First-principles data

Crystal; Space group; expt.; Method; Result
intermetallic LaNiCuZn; R3m; -; DFT-r2SCAN; "plasma frequency 4.54 eV; rms Fermi velocity 4.34 ×10⁵ m/s; resistivity times mean free path 12.0 ×10⁻¹⁶ Ω m²; lowest plasma frequency 3.31 eV; highest plasma frequency 5.04 eV; resistivity times mean free path along best axis 10.1 ×10⁻¹⁶ Ω m²"
intermetallic Zr8Co2Pt; C2/m; -; DFT-r2SCAN; "plasma frequency 2.21 eV; rms Fermi velocity 2.13 ×10⁵ m/s; resistivity times mean free path 23.7 ×10⁻¹⁶ Ω m²; lowest plasma frequency 2.01 eV; highest plasma frequency 2.49 eV; resistivity times mean free path along best axis 20.6 ×10⁻¹⁶ Ω m²"
lanthanum iron telluride (La6FeTe2); P-62m; -; r²SCAN+rVV10; "plasma frequency 1.37 eV; rms Fermi velocity 1.56 ×10⁵ m/s; resistivity times mean free path 44.8 ×10⁻¹⁶ Ω m²; lowest plasma frequency 1.12 eV; highest plasma frequency 1.76 eV; resistivity times mean free path along best axis 29.6 ×10⁻¹⁶ Ω m²"
L10 CuAu; P4/mmm; -; DFT-r2SCAN; "plasma frequency 8.73 eV; rms Fermi velocity 12.3 ×10⁵ m/s; resistivity times mean free path 8.02 ×10⁻¹⁶ Ω m²; lowest plasma frequency 8.54 eV; highest plasma frequency 8.83 eV; resistivity times mean free path along best axis 7.68 ×10⁻¹⁶ Ω m²"
intermetallic Sr2Ag3Zn; Fmmm; -; DFT-r2SCAN; "plasma frequency 4.85 eV; rms Fermi velocity 6.77 ×10⁵ m/s; resistivity times mean free path 15.3 ×10⁻¹⁶ Ω m²; lowest plasma frequency 4.21 eV; highest plasma frequency 5.23 eV; resistivity times mean free path along best axis 13.2 ×10⁻¹⁶ Ω m²"
intermetallic Ta2Rh3Pd3; Pmmm; -; DFT-r2SCAN; "plasma frequency 3.54 eV; rms Fermi velocity 4.00 ×10⁵ m/s; resistivity times mean free path 18.9 ×10⁻¹⁶ Ω m²; lowest plasma frequency 3.15 eV; highest plasma frequency 3.88 eV; resistivity times mean free path along best axis 14.5 ×10⁻¹⁶ Ω m²"
strontium gallium germanide (Sr3Ga4Ge2); C2/m; -; DFT-r2SCAN; "plasma frequency 2.88 eV; rms Fermi velocity 5.32 ×10⁵ m/s; resistivity times mean free path 32.9 ×10⁻¹⁶ Ω m²; lowest plasma frequency 2.62 eV; highest plasma frequency 3.31 eV; resistivity times mean free path along best axis 24.9 ×10⁻¹⁶ Ω m²"
Pd8Cu; I4/mmm; -; DFT-r2SCAN; "plasma frequency 5.95 eV; rms Fermi velocity 3.72 ×10⁵ m/s; resistivity times mean free path 6.55 ×10⁻¹⁶ Ω m²; lowest plasma frequency 5.88 eV; highest plasma frequency 6.07 eV; resistivity times mean free path along best axis 6.54 ×10⁻¹⁶ Ω m²"
Cs3U3NpS8; R-3m; -; r²SCAN+rVV10; "plasma frequency 1.25 eV; rms Fermi velocity 2.74 ×10⁵ m/s; resistivity times mean free path 88.5 ×10⁻¹⁶ Ω m²; lowest plasma frequency 0.21 eV; highest plasma frequency 1.52 eV; resistivity times mean free path along best axis 60.0 ×10⁻¹⁶ Ω m²"
intermetallic Pd12Cu3Sn; P4/mmm; -; DFT-r2SCAN; "plasma frequency 4.61 eV; rms Fermi velocity 3.40 ×10⁵ m/s; resistivity times mean free path 9.70 ×10⁻¹⁶ Ω m²; lowest plasma frequency 4.24 eV; highest plasma frequency 4.78 eV; resistivity times mean free path along best axis 8.95 ×10⁻¹⁶ Ω m²"
Sr3Ge4Si2; C2/m; -; DFT-r2SCAN; "plasma frequency 3.69 eV; rms Fermi velocity 6.26 ×10⁵ m/s; resistivity times mean free path 23.6 ×10⁻¹⁶ Ω m²; lowest plasma frequency 2.84 eV; highest plasma frequency 4.52 eV; resistivity times mean free path along best axis 16.1 ×10⁻¹⁶ Ω m²"
β-AuSe; C2/m; -; DFT-r2SCAN; "plasma frequency 1.70 eV; rms Fermi velocity 4.90 ×10⁵ m/s; resistivity times mean free path 99.1 ×10⁻¹⁶ Ω m²; lowest plasma frequency 0.75 eV; highest plasma frequency 2.73 eV; resistivity times mean free path along best axis 40.9 ×10⁻¹⁶ Ω m²"
intermetallic BaSr2CaNi; P4/mmm; -; DFT-r2SCAN; "plasma frequency 2.54 eV; rms Fermi velocity 3.89 ×10⁵ m/s; resistivity times mean free path 31.5 ×10⁻¹⁶ Ω m²; lowest plasma frequency 2.49 eV; highest plasma frequency 2.64 eV; resistivity times mean free path along best axis 28.8 ×10⁻¹⁶ Ω m²"
Tl2PbNiO6; C2; -; r²SCAN+U; "plasma frequency 0.61 eV; rms Fermi velocity 2.26 ×10⁵ m/s; resistivity times mean free path 508 ×10⁻¹⁶ Ω m²; lowest plasma frequency 0.57 eV; highest plasma frequency 0.62 eV; resistivity times mean free path along best axis 399 ×10⁻¹⁶ Ω m²"
La2YbH8; Immm; -; DFT-r2SCAN; "plasma frequency 1.11 eV; rms Fermi velocity 1.18 ×10⁵ m/s; resistivity times mean free path 80.4 ×10⁻¹⁶ Ω m²; lowest plasma frequency 0.98 eV; highest plasma frequency 1.26 eV; resistivity times mean free path along best axis 60.0 ×10⁻¹⁶ Ω m²"
stannite Cu2ZnGeTe4; -; -; r²SCAN+rVV10; "plasma frequency 0.53 eV; rms Fermi velocity 2.88 ×10⁵ m/s; resistivity times mean free path 556 ×10⁻¹⁶ Ω m²; lowest plasma frequency 0.49 eV; highest plasma frequency 0.55 eV; resistivity times mean free path along best axis 539 ×10⁻¹⁶ Ω m²"
intermetallic BaAg2Zn; R3m; -; DFT-r2SCAN; "plasma frequency 4.67 eV; rms Fermi velocity 6.73 ×10⁵ m/s; resistivity times mean free path 16.6 ×10⁻¹⁶ Ω m²; lowest plasma frequency 2.83 eV; highest plasma frequency 5.36 eV; resistivity times mean free path along best axis 13.5 ×10⁻¹⁶ Ω m²"
Ni21B6Sb2; Fm-3m; -; DFT-r2SCAN; "plasma frequency 2.33 eV; rms Fermi velocity 1.81 ×10⁵ m/s; resistivity times mean free path 18.6 ×10⁻¹⁶ Ω m²; spin polarisation of current -13 %"
rock-salt LaSe; Fm-3m; -; r²SCAN+rVV10; "plasma frequency 5.59 eV; rms Fermi velocity 7.22 ×10⁵ m/s; resistivity times mean free path 12.2 ×10⁻¹⁶ Ω m²"
Sc2HBr3; C2/m; -; r²SCAN+rVV10; "plasma frequency 1.06 eV; rms Fermi velocity 2.07 ×10⁵ m/s; resistivity times mean free path 95.8 ×10⁻¹⁶ Ω m²; lowest plasma frequency 0.27 eV; highest plasma frequency 1.77 eV; resistivity times mean free path along best axis 34.2 ×10⁻¹⁶ Ω m²"
calcium rhodium arsenide (CaRh4As3); P4/mmm; -; DFT-r2SCAN; "plasma frequency 3.07 eV; rms Fermi velocity 3.82 ×10⁵ m/s; resistivity times mean free path 22.7 ×10⁻¹⁶ Ω m²; lowest plasma frequency 2.84 eV; highest plasma frequency 3.18 eV; resistivity times mean free path along best axis 20.7 ×10⁻¹⁶ Ω m²"
Mn4O7F; P21; -; r²SCAN+U; "plasma frequency 0.51 eV; rms Fermi velocity 1.28 ×10⁵ m/s; resistivity times mean free path 260 ×10⁻¹⁶ Ω m²; lowest plasma frequency 0.33 eV; highest plasma frequency 0.63 eV; resistivity times mean free path along best axis 181 ×10⁻¹⁶ Ω m²"
bcc Au; -; Au (Fm-3m): plasma energy = 8.89 eV (Drude fit to optical data); DFT-r2SCAN; "plasma frequency 9.41 eV; rms Fermi velocity 14.9 ×10⁵ m/s; resistivity times mean free path 8.31 ×10⁻¹⁶ Ω m²"
AgGa5Al6; C2/m; -; DFT-r2SCAN; "plasma frequency 8.99 eV; rms Fermi velocity 12.2 ×10⁵ m/s; resistivity times mean free path 7.87 ×10⁻¹⁶ Ω m²; lowest plasma frequency 8.74 eV; highest plasma frequency 9.35 eV; resistivity times mean free path along best axis 7.26 ×10⁻¹⁶ Ω m²"
vanadium molybdenum telluride (VMoTe4); Cm; -; r²SCAN+rVV10; "plasma frequency 2.01 eV; rms Fermi velocity 3.57 ×10⁵ m/s; resistivity times mean free path 45.0 ×10⁻¹⁶ Ω m²; lowest plasma frequency 1.22 eV; highest plasma frequency 2.92 eV; resistivity times mean free path along best axis 21.7 ×10⁻¹⁶ Ω m²"
intermetallic SrRhCu; Imma; -; DFT-r2SCAN; "plasma frequency 3.15 eV; rms Fermi velocity 3.27 ×10⁵ m/s; resistivity times mean free path 17.7 ×10⁻¹⁶ Ω m²; lowest plasma frequency 2.68 eV; highest plasma frequency 3.74 eV; resistivity times mean free path along best axis 14.3 ×10⁻¹⁶ Ω m²"
intermetallic TiTa2Mo6; P-31m; -; DFT-r2SCAN; "plasma frequency 6.51 eV; rms Fermi velocity 6.47 ×10⁵ m/s; resistivity times mean free path 8.22 ×10⁻¹⁶ Ω m²; lowest plasma frequency 6.18 eV; highest plasma frequency 7.12 eV; resistivity times mean free path along best axis 6.77 ×10⁻¹⁶ Ω m²"
intermetallic Ta5Mn; Cmmm; -; DFT-r2SCAN; "plasma frequency 4.99 eV; rms Fermi velocity 4.18 ×10⁵ m/s; resistivity times mean free path 8.73 ×10⁻¹⁶ Ω m²; lowest plasma frequency 3.73 eV; highest plasma frequency 6.14 eV; resistivity times mean free path along best axis 5.82 ×10⁻¹⁶ Ω m²"
intermetallic Rh2AuZn3; Cmmm; -; DFT-r2SCAN; "plasma frequency 4.67 eV; rms Fermi velocity 8.37 ×10⁵ m/s; resistivity times mean free path 20.0 ×10⁻¹⁶ Ω m²; lowest plasma frequency 4.33 eV; highest plasma frequency 5.04 eV; resistivity times mean free path along best axis 17.1 ×10⁻¹⁶ Ω m²"
intermetallic LaZr2Zn9; R-3m; -; DFT-r2SCAN; "plasma frequency 3.81 eV; rms Fermi velocity 4.82 ×10⁵ m/s; resistivity times mean free path 17.3 ×10⁻¹⁶ Ω m²; lowest plasma frequency 3.78 eV; highest plasma frequency 3.86 eV; resistivity times mean free path along best axis 16.8 ×10⁻¹⁶ Ω m²"
LaCo; R-3m; -; r²SCAN+rVV10; "plasma frequency 2.77 eV; rms Fermi velocity 3.21 ×10⁵ m/s; resistivity times mean free path 22.8 ×10⁻¹⁶ Ω m²; lowest plasma frequency 1.60 eV; highest plasma frequency 3.20 eV; resistivity times mean free path along best axis 17.4 ×10⁻¹⁶ Ω m²"
intermetallic Nb3In; P4/mmm; -; DFT-r2SCAN; "plasma frequency 3.88 eV; rms Fermi velocity 4.32 ×10⁵ m/s; resistivity times mean free path 15.5 ×10⁻¹⁶ Ω m²; lowest plasma frequency 3.44 eV; highest plasma frequency 4.63 eV; resistivity times mean free path along best axis 10.5 ×10⁻¹⁶ Ω m²"